At the PBE level, the (11-20) hexagonal PtAg surface (No. 187) (thickness t = 7.0 Å) shows a mean density of states in a window of roughly ±0.2 eV centred on E$_F$ of 0.594 states/eV per atom.

According to PBE, the (100) orthorhombic Mn$_2$FeSn surface (No. 40) (thickness t = 4.3 Å) (remark: doubtful) has a mean density of states in a window of roughly ±0.2 eV centred on E$_F$ of 1.038 states/eV per atom.

At the PBEsol level, the (100) surface of Sb2Te3 (Immm) (4.3 Å film) (remark: doubtful) shows a mean density of states in a window of roughly ±0.2 eV centred on E$_F$ of 0.485 states/eV per atom.

According to optB86b-vdW, the (001) orthorhombic HfTa$_2$Ge$_2$Si$_4$ surface (No. 21) (thickness t = 6.7 Å) has a mean density of states in a window of roughly ±0.2 eV centred on E$_F$ of 0.872 states/eV per atom.

At the PW91 level, the (101) tetragonal CoNiSi$_4$ surface (No. 123) (thickness t = 12.3 Å) shows a mean density of states in a window of roughly ±0.2 eV centred on E$_F$ of 0.261 states/eV per atom.

At the PBEsol level, SnSiGe2 (R3m) shows a mean density of states in a window of roughly ±0.2 eV centred on E$_F$ of 0.055 states/eV per atom.

At the r2SCAN level, the (001) monoclinic MoRuNi surface (No. 12) (thickness t = 12.0 Å) shows a mean density of states in a window of roughly ±0.2 eV centred on E$_F$ of 1.032 states/eV per atom.

According to LDA, the (110) NaCl-type CdSe surface (thickness t = 9.9 Å) has a mean density of states in a window of roughly ±0.2 eV centred on E$_F$ of 0.226 states/eV per atom.

According to r2SCAN, the (11-20) trigonal TiTaAlC surface (No. 164) (thickness t = 6.2 Å) has a mean density of states in a window of roughly ±0.2 eV centred on E$_F$ of 0.514 states/eV per atom.

At the r2SCAN level, ZrPtSi2 (Pmc21) shows a mean density of states in a window of roughly ±0.2 eV centred on E$_F$ of 0.462 states/eV per atom.

At the r2SCAN level, a (110) film of RuNiAl2 (about 10 Å thick) shows a mean density of states in a window of roughly ±0.2 eV centred on E$_F$ of 0.494 states/eV per atom.

According to revPBE, the (010) monoclinic AuSe surface (No. 12) (thickness t = 7.5 Å) has a mean density of states in a window of roughly ±0.2 eV centred on E$_F$ of 0.293 states/eV per atom.

At the PBE level, the (001) surface of TaB (Fm-3m) (4.6 Å film) shows a mean density of states in a window of roughly ±0.2 eV centred on E$_F$ of 0.274 states/eV per atom.

At the PBE level, the (010) surface of Ga (Cmce) (15.5 Å film) (remark: doubtful) shows a mean density of states in a window of roughly ±0.2 eV centred on E$_F$ of 0.503 states/eV per atom.

According to PBE, the (001) surface of PdSi (P4/nmm) (15.1 Å film) (remark: doubtful) has a mean density of states in a window of roughly ±0.2 eV centred on E$_F$ of 0.221 states/eV per atom.

At the PBE level, trigonal Ag$_2$CuAl (No. 156) shows a mean density of states in a window of roughly ±0.2 eV centred on E$_F$ of 0.193 states/eV per atom.

At the PBE level, the (010) surface of PtPdSi2 (Pmc21) (6.1 Å film) shows a mean density of states in a window of roughly ±0.2 eV centred on E$_F$ of 0.495 states/eV per atom.

At the PBEsol level, a film with its surfaces parallel to the (110) planes of RhAl (thickness t ≈ 8 Å) shows a mean density of states in a window of roughly ±0.2 eV centred on E$_F$ of 0.425 states/eV per atom.

According to PBE, the (010) orthorhombic TiTaAl$_4$ surface (No. 38) (thickness t = 5.9 Å) has a mean density of states in a window of roughly ±0.2 eV centred on E$_F$ of 0.637 states/eV per atom.

According to vdW-DF-cx, the (0001) surface of LaAu3 (P63/mmc) (7.1 Å film) (remark: doubtful) has a mean density of states in a window of roughly ±0.2 eV centred on E$_F$ of 0.321 states/eV per atom.

At the PBEsol level, the (001) fcc Ru surface (thickness t = 20.7 Å) (remark: doubtful) shows a mean density of states in a window of roughly ±0.2 eV centred on E$_F$ of 1.245 states/eV per atom.

At the LDA level, the (100) orthorhombic TiIrO$_4$ surface (No. 65) (thickness t = 6.4 Å) shows a mean density of states in a window of roughly ±0.2 eV centred on E$_F$ of 0.480 states/eV per atom.

At the revPBE level, rhombohedral Zr$_3$N$_2$ (No. 167) shows a mean density of states in a window of roughly ±0.2 eV centred on E$_F$ of 0.410 states/eV per atom.

According to PBE+D3(BJ), a 2D sheet of tetragonal SnCuO$_2$ (No. 99) (1 monolayer) (remark: doubtful) has a mean density of states in a window of roughly ±0.2 eV centred on E$_F$ of 0.259 states/eV per atom.

At the PBE level, TiNbRu2 (Fm-3m) (remark: doubtful) shows a mean density of states in a window of roughly ±0.2 eV centred on E$_F$ of 0.870 states/eV per atom.

According to optB88-vdW, the (11-20) alpha-Bi surface (thickness t = 13.7 Å) has a mean density of states in a window of roughly ±0.2 eV centred on E$_F$ of 0.258 states/eV per atom.

At the PBE level, PtIn2 (Fm-3m) shows a mean density of states in a window of roughly ±0.2 eV centred on E$_F$ of 0.396 states/eV per atom and an average band velocity magnitude at E$_F$ of 11.05 10⁵ m/s.

According to PBE, the (010) orthorhombic IrCo$_2$Al surface (No. 71) (thickness t = 6.1 Å) has a mean density of states in a window of roughly ±0.2 eV centred on E$_F$ of 0.977 states/eV per atom, a spin polarisation of the electronic states near the Fermi level of -49.67 % and a largest single-site spin moment (m$_{max}$) of 1.792 μ_B.

According to BLYP, orthorhombic ScTaAl$_2$ (No. 31) has a mean density of states in a window of roughly ±0.2 eV centred on E$_F$ of 0.656 states/eV per atom.

According to r2SCAN, orthorhombic TiSi (No. 65) has a mean density of states in a window of roughly ±0.2 eV centred on E$_F$ of 0.511 states/eV per atom.

At the LDA level, orthorhombic Co$_2$C (No. 58) shows a mean density of states in a window of roughly ±0.2 eV centred on E$_F$ of 0.825 states/eV per atom.

According to vdW-DF-cx, the (110) tetragonal TiCo$_2$Al surface (No. 123) (thickness t = 8.3 Å) has a mean density of states in a window of roughly ±0.2 eV centred on E$_F$ of 0.453 states/eV per atom.